First-principles data

With r2SCAN+rVV10//rev-vdW-DF2, we obtain for the reaction Si(CH3)2(OC(CH3)(CHC(CH3)(O)))* → Si(CH3)(OC(CH3)(CHC(CH3)(O)))* + CH3* on Pt(111) (remark: the same calculation in rev-vdW-DF2 missed its lab check) a barrier height from the adsorbed reactant to the transition state of 0.40 eV.

Calculations on the reaction CH2N* → CH2* + N* on Al/Cu-terminated η2-CuAl(001) (axes b < c < a) with RPBE//rev-vdW-DF2 (remark: a structure isn't fully relaxed) yield a barrier height from the adsorbed reactant to the transition state of 2.03 eV.

With RPBE//rev-vdW-DF2, we obtain for the C2H5* → C2H4* + H* step on Al-terminated D0₂₃-ZrAl3(110) a barrier height from the adsorbed reactant to the transition state of 1.35 eV.

Calculations on dissociation of adsorbed SiBrCH3 into adsorbed CH3 and SiBr on Si/Ti-terminated C54-TiSi2(131) (axis setting a < b < c) with r2SCAN+rVV10//rev-vdW-DF2 (remark: the same calculation in rev-vdW-DF2 missed its lab check; the saddle has no imaginary mode on a rigid slab; the barrier may be too low, as DFT didn't follow the whole path) yield a barrier height from the adsorbed reactant to the transition state of 1.28 eV.

Calculations on H2* → 2 H* on CHC-precovered Rh(111) (4.0 CHC/nm²) (1.01 nm² cell) with r2SCAN+rVV10//rev-vdW-DF2 (remark: the same calculation in rev-vdW-DF2 missed its lab check on clean surfaces' barriers; the surface itself rearranges; an adsorbed state may be short-lived; the slab's lower magnetic state isn't used; the top lies below the separated reactants or products) yield a barrier height from the adsorbed reactant to the transition state of -0.02 eV.

With r2SCAN+rVV10//rev-vdW-DF2, we obtain for the reaction Ru(cymene)(tmm)* → Ru(cyclo[C(C(CH3)2)CHCHC(CH3)CHCH])(tmm)* + H* on Ru(0001) precovered with 1.9 tmm per nm² (1.59 nm² cell, cymene: p-cymene, tmm: trimethylenemethane) (remark: the same calculation in rev-vdW-DF2 missed its lab check on clean surfaces' barriers; the barrier may be too high, as the path starts above the reactants' lowest state) a barrier height from the adsorbed reactant to the transition state of 0.71 eV.

With optB88-vdW//rev-vdW-DF2, we obtain for CCHCCC* → CCHCC* + C* on Al/Ru-terminated RuAl(110) (remark: the same calculation in rev-vdW-DF2 missed its lab check) a barrier height from the adsorbed reactant to the transition state of 1.08 eV.

With optB88-vdW//rev-vdW-DF2, we obtain for the dissociation of adsorbed SiH2Cl2 into adsorbed SiHCl2 and adsorbed H on the Si-terminated (011) surface of IrSi (b < a < c setting) precovered with 10.2 F per nm² (1.57 nm² cell) (remark: the same calculation in rev-vdW-DF2 missed its lab check on clean surfaces' barriers; the surface itself rearranges; the layer rearranges into a lower form than its reference; an adsorbed state may be short-lived; it may split as it lands; the layer has a lower arrangement that the search missed; counts from the reactant's rearranged layer; the search may have missed a lower arrangement of the layer; may include a further rebuilding of the surface) a barrier height from the adsorbed reactant to the transition state of 0.52 eV.

With rev-vdW-DF2, we obtain for the reaction HCOOH* → HCOO* + H* on Ir(111) precovered with 1.9 acac per nm² (1.61 nm² cell, acac: acetylacetonate) (remark: this method missed its lab check on clean surfaces' barriers) a barrier height from the adsorbed reactant to the transition state of 0.35 eV and a reverse reaction barrier with respect to separately adsorbed products of 1.03 eV.

With RPBE//rev-vdW-DF2, we obtain for the reaction Co(CO)3(NO)* → Co(CO)2(NO)* + CO* on Co/Si-terminated CoSi(100) precovered with 6.8 Cl per nm² (1.17 nm² cell) (remark: the surface itself rearranges; a bond is so stretched that an adsorbate may be little more than its pieces; the layer rearranges into a higher form than its reference, and a lower one may exist; the reactant is unbound in this method, so this means little) a barrier height from the adsorbed reactant to the transition state of 1.06 eV.

Calculations on CHOH_ads → CH_ads + OH_ads on ScSi(010) (Sc/Si-term., c < a < b) with optB88-vdW//rev-vdW-DF2 (remark: the same calculation in rev-vdW-DF2 missed its lab check) yield a barrier height from the adsorbed reactant to the transition state of 0.09 eV.

With r2SCAN+rVV10//rev-vdW-DF2, we obtain for the reaction Hf(N(CH3)2)3(NH2)(Cp)* → Hf(N(CH3)2)3Cp(NH)* + H* on Hf/N-terminated HfN(100) (remark: the same calculation in rev-vdW-DF2 missed its lab check; only an estimate, as no saddle converged) a barrier height from the adsorbed reactant to the transition state of 1.06 eV.

Calculations on SiHI2(a) → SiI2(a) + H(a) on Si-terminated Mo3Si(110) predosed to a coverage of 5.9 O atoms/nm² (1.35 nm² cell) with optB88-vdW//rev-vdW-DF2 (remark: the same calculation in rev-vdW-DF2 missed its lab check on clean surfaces' barriers; the layer rearranges into a higher form than its reference, and a lower one may exist) yield a barrier height from the adsorbed reactant to the transition state of 1.03 eV.

Calculations on the reaction Ti(N(CH3)2)3(Cp)* → Ti(N(CH3)2)3* + (Cp)* on N/Ti-terminated TiN(100) with optB88-vdW//rev-vdW-DF2 (remark: the same calculation in rev-vdW-DF2 missed its lab check; the saddle is mainly another motion than the bond's breaking) yield a barrier height from the adsorbed reactant to the transition state of 0.56 eV and a transition-state energy referenced to the vapour-phase reactant of -0.82 eV.

With optB88-vdW//rev-vdW-DF2, we obtain for the reaction AlH(CH3)2* → AlH(CH3)* + CH3* on Al-terminated θ-CuAl2(001) precovered with 3.8 (Cp) per nm² (1.83 nm² cell) (remark: the same calculation in rev-vdW-DF2 missed its lab check on clean surfaces' barriers; the surface itself rearranges; an adsorbed state may be short-lived; the barrier may be far too high, as the path may not begin at the reactant's lowest pose; the saddle has no imaginary mode on a rigid slab; the layer rearranges into a higher form than its reference, and a lower one may exist; the search may have missed a lower arrangement of the layer) a barrier height from the adsorbed reactant to the transition state of 1.28 eV and a reverse reaction barrier with respect to separately adsorbed products of 0.20 eV.

With optB88-vdW//rev-vdW-DF2, we obtain for the bond scission of adsorbed CHCCHCC that gives CHCC* and CHC* on the Al-terminated (100) surface of NiAl (remark: the same calculation in rev-vdW-DF2 missed its lab check; the barrier may be too low, as DFT didn't follow the whole path) a barrier height from the adsorbed reactant to the transition state of 1.41 eV.

Calculations on loss of one F atom from adsorbed SiFI3 to the surface, forming SiI3* and F*, on Si-terminated Mo5Si3(110) with r2SCAN+rVV10//rev-vdW-DF2 (remark: the same calculation in rev-vdW-DF2 missed its lab check; the path may rise further; only an estimate, as no saddle converged; further bonds break past the saddle) yield a barrier height from the adsorbed reactant to the transition state of 0.05 eV and a transition-state energy referenced to the vapour-phase reactant of -0.73 eV.

Calculations on the splitting of adsorbed HCO into adsorbed CO and one hydrogen adatom on the silicon-terminated (210) face of HfSi (axis lengths b < c < a) with optB88-vdW//rev-vdW-DF2 (remark: the same calculation in rev-vdW-DF2 missed its lab check) yield a barrier height from the adsorbed reactant to the transition state of 0.67 eV.

Calculations on the reaction Nb(CH3)3Cl2* → Nb(CH3)3Cl* + Cl* on Si-terminated NbSi2(10-12) precovered with 3.3 N(CH3)2 per nm² (1.53 nm² cell) with RPBE//rev-vdW-DF2 (remark: the layer rearranges into a higher form than its reference, and a lower one may exist; the surface itself rearranges; the search may have missed a lower arrangement of the layer; the reactant is unbound in this method, so this means little) yield a barrier height from the adsorbed reactant to the transition state of 0.06 eV.

With rev-vdW-DF2, we obtain for the reaction MoO2(acac)2* → MoO2(acac)* + acac* on Mo(110) precovered with 4.6 O per nm² (1.75 nm² cell, acac: acetylacetonate) (remark: this method missed its lab check on clean surfaces' barriers; DFT didn't follow the whole path; further bonds break past the saddle) a barrier height from the adsorbed reactant to the transition state of 0.95 eV, a transition-state energy referenced to the vapour-phase reactant of -4.57 eV and a transition-state energy relative to that on the clean surface, both referenced to the gas phase of 1.39 eV.

With RPBE//rev-vdW-DF2, we obtain for SiHCl3* → SiHCl2* + Cl* on CsCl-type RuSi(110), Ru/Si termination, 3.1 PF3 per nm² precoverage (0.97 nm² cell) (remark: the path may rise further; only an estimate, as no saddle converged; the reactant is unbound in this method, so this means little) a barrier height from the adsorbed reactant to the transition state of 1.23 eV.

With rev-vdW-DF2, we obtain for the reaction Ta(CH3)2Cl2* → Ta(CH3)Cl2* + CH3* on N-terminated ε-TaN(10-11) (remark: this method missed its lab check; an earlier saddle may be higher) a barrier height from the adsorbed reactant to the transition state of 0.33 eV.

With RPBE//rev-vdW-DF2, we obtain for the reaction TaCl* → Ta* + Cl* on Al-terminated Al3Ta(110) precovered with 17.2 Al per nm² (1.4 nm² cell) (remark: the surface itself rearranges; a lower path, on which other bonds change too, may exist; the top lies below the separated reactants or products) a barrier height from the adsorbed reactant to the transition state of 1.41 eV.

Calculations on HCl* dissociation to Cl* + H* on F-precovered (10.1 nm⁻²) Si-terminated PtSi(011) (axes b < a < c) (1.58 nm² cell) with r2SCAN+rVV10//rev-vdW-DF2 (remark: the same calculation in rev-vdW-DF2 missed its lab check on clean surfaces' barriers; the surface itself rearranges; the layer rearranges into a lower form than its reference; an adsorbed state may be short-lived; the layer has a lower arrangement that the search missed; the barrier may be far too high, as the path may not begin at the reactant's lowest pose; counts from the reactant's rearranged layer; the top may be too high, as its layer is in a higher form than the reactant's; may include a further rebuilding of the surface; the saddle is mainly another motion than the bond's breaking) yield a barrier height from the adsorbed reactant to the transition state of 0.49 eV.

Calculations on the reaction ZrCp2Cl* → ZrCp2* + Cl* on Si-terminated ZrSi2(021) (axes c < a < b) with rev-vdW-DF2 (remark: this method missed its lab check) yield a barrier height from the adsorbed reactant to the transition state of 0.71 eV.

Calculations on Cl elimination from adsorbed SiHCl3 to adsorbed SiHCl2 on Si-terminated CoSi2(111) already carrying 9.0 Cl/nm² (1.12 nm² cell) with optB88-vdW//rev-vdW-DF2 (remark: the same calculation in rev-vdW-DF2 missed its lab check on clean surfaces' barriers; the surface itself rearranges; the barrier may be too high, as the path starts above the reactants' lowest state; the saddle has no imaginary mode on a rigid slab; may include a further rebuilding of the surface; the saddle is mainly another motion than the bond's breaking) yield a barrier height from the adsorbed reactant to the transition state of 3.80 eV.

With optB88-vdW//rev-vdW-DF2, we obtain for RhCl3* → RhCl2* + Cl* on H-precovered Al/Rh-terminated RhAl(110) (11.9 H/nm²) (1.01 nm² cell) (remark: the same calculation in rev-vdW-DF2 missed its lab check on clean surfaces' barriers; it may split as it lands) a barrier height from the adsorbed reactant to the transition state of 0.49 eV.

Calculations on the elementary step Ni(PF3)4* → Ni(PF3)3* + PF3* on the Ni/Si termination of NiSi(111) in the presence of 2.6 preadsorbed Si atoms/nm² (1.54 nm² cell) with RPBE//rev-vdW-DF2 (remark: the reactant is unbound in this method, so this means little) yield a barrier height from the adsorbed reactant to the transition state of 1.34 eV.

Calculations on the SiCl4* → SiCl3* + Cl* elementary reaction on Si-terminated MnP-type RhSi ((011) facet, axes b < a < c) with an Rh precoverage of 20.2 per nm² (1.58 nm² cell) with rev-vdW-DF2 (remark: this method missed its lab check on clean surfaces' barriers; the saddle is mainly another motion than the bond's breaking) yield a barrier height from the adsorbed reactant to the transition state of 0.14 eV and a transition-state energy referenced to the vapour-phase reactant of -0.68 eV.

Calculations on the reaction Sc(N(CH3)2)3* → Sc(N(CH3)2)2* + N(CH3)2* on Al/Sc-terminated Al3Sc(111) precovered with 6.9 CH3 per nm² (2.03 nm² cell) with rev-vdW-DF2 (remark: this method missed its lab check on clean surfaces' barriers; getting through the layer probably has a higher barrier) yield a barrier height from the adsorbed reactant to the transition state of 0.89 eV and a transition-state energy referenced to the vapour-phase reactant of -0.32 eV.

With RPBE//rev-vdW-DF2, we obtain for bond scission in SiH2Cl2* giving SiH2Cl* + Cl* on Si-terminated tetragonal WSi2(112) after adsorption of an additional 14.5 Si atoms nm⁻² (1.24 nm² cell) (remark: the surface itself rearranges; the layer rearranges into a lower form than its reference; an adsorbed state may be short-lived; the search may have missed a lower arrangement of the layer) a barrier height from the adsorbed reactant to the transition state of 0.62 eV.

Calculations on the reaction Al(Me-amd)I* → Al(Me-amd)* + I* on Al-terminated Ni2Al3(10-11) (Me-amd: N,N'-dimethylacetamidinate) with r2SCAN+rVV10//rev-vdW-DF2 (remark: the same calculation in rev-vdW-DF2 missed its lab check) yield a barrier height from the adsorbed reactant to the transition state of 0.52 eV.